Calculated properties

Calculations on LuSeO3Cl (Pnma) with DFT-PBEsol yield a calculated widest gap near the Fermi level of 4.310 eV and a calculated gap between filled and empty levels of 4.310 eV.